{"formula": "Al4CdRu3", "sg": "Pmmm, #47", "xc": "r2SCAN+SOC", "density of states within about 0.2 eV of the Fermi energy [states/eV per atom]": 0.290}
{"formula": "Pd2W", "sg": "Immm, #71", "case": "+1% equibiaxial strain in (001)", "xc": "r2SCAN+D3(BJ)", "density of states within about 0.2 eV of the Fermi energy [states/eV per atom]": 0.534, "average electron speed at the Fermi level [10⁵ m/s]": 5.345, "ΔE vs. the undeformed cell [meV per atom]": 4.720, "direction-averaged in-plane stress σip (positive for tension) [GPa]": 5.113}
{"formula": "InSSeTi", "sg": "R3m, #160", "case": "using the ZrInSeS cell parameters", "xc": "r2SCAN-L", "density of states within about 0.2 eV of the Fermi energy [states/eV per atom]": 0.858, "average electron speed at the Fermi level [10⁵ m/s]": 2.614}
{"formula": "AlN3Zr2", "sg": "Immm, #71", "xc": "DFT-PBEsol", "density of states within about 0.2 eV of the Fermi energy [states/eV per atom]": 0.247}
{"formula": "Rh2Ni3", "sg": "Immm", "case": "-0.5% biaxial strain in the (100) plane", "xc": "DFT-PBEsol", "density of states within about 0.2 eV of the Fermi energy [states/eV per atom]": 1.910, "near-EF spin polarization [%]": -0.38, "largest local magnetic moment (spin contribution) [μB]": 0.238, "ΔE vs. the undeformed cell [meV per atom]": 0.415, "direction-averaged in-plane stress σip (positive for tension) [GPa]": -1.496}
{"formula": "NbTiPd2Cu2Al2", "sg": "P-4m2", "xc": "DFT-r2SCAN", "density of states within about 0.2 eV of the Fermi energy [states/eV per atom]": 0.291}
{"formula": "CMoNTa", "sg": "R3m, #160", "case": "using the TaNbCN cell parameters", "xc": "PBEsol+SOC", "density of states within about 0.2 eV of the Fermi energy [states/eV per atom]": 0.381, "average electron speed at the Fermi level [10⁵ m/s]": 5.285}
{"formula": "MnSeF", "sg": "P3m1", "xc": "DFT (LDA)", "density of states within about 0.2 eV of the Fermi energy [states/eV per atom]": 0.436, "average electron speed at the Fermi level [10⁵ m/s]": 2.652, "near-EF spin polarization [%]": 65.03, "largest local magnetic moment (spin contribution) [μB]": 3.823}
{"formula": "Hg4SSe2Te", "sg": "Cmmm", "xc": "DFT-HSE06", "density of states within about 0.2 eV of the Fermi energy [states/eV per atom]": 0.386}
{"formula": "AlLa3S", "sg": "Pm-3m, #221", "xc": "optB88-vdW", "density of states within about 0.2 eV of the Fermi energy [states/eV per atom]": 0.676, "VRH shear modulus G [GPa]": 25.11, "E_VRH [GPa]": 65.19, "elastic constant C11 [GPa]": 135.2, "elastic constant C12 [GPa]": 13.12, "elastic constant C44 [GPa]": 12.48}
{"formula": "Ca2LaNiSr", "sg": "P4/mmm, #123", "case": "-1.5% equibiaxial strain in (100)", "xc": "vdW-DF-cx", "density of states within about 0.2 eV of the Fermi energy [states/eV per atom]": 0.769, "ΔE vs. the undeformed cell [meV per atom]": 3.227, "direction-averaged in-plane stress σip (positive for tension) [GPa]": -1.030}
{"formula": "Ti5W", "sg": "P4/mmm, #123", "xc": "optB86b-vdW", "density of states within about 0.2 eV of the Fermi energy [states/eV per atom]": 1.999}
{"formula": "NbMo4Pt2Cu", "sg": "P-4m2", "xc": "HISS", "density of states within about 0.2 eV of the Fermi energy [states/eV per atom]": 0.479}
{"formula": "AuIn4Ni3", "sg": "Im-3m, #229", "xc": "DFT (LDA)", "density of states within about 0.2 eV of the Fermi energy [states/eV per atom]": 0.365}
{"formula": "germanium diselenide (GeSe2)", "sg": "I4_1/amd, #141", "xc": "HISS", "density of states within about 0.2 eV of the Fermi energy [states/eV per atom]": 0.265}
{"formula": "GaZr3", "sg": "Pm-3m, #221", "case": "using the Zr3Sn cell parameters", "xc": "DFT-PBEsol", "density of states within about 0.2 eV of the Fermi energy [states/eV per atom]": 0.784, "average electron speed at the Fermi level [10⁵ m/s]": 3.332, "isotropically averaged Drude plasma energy [eV]": 3.776, "bulk resistivity × MFP, directional mean [10⁻¹⁶ Ω m²]": 14.28}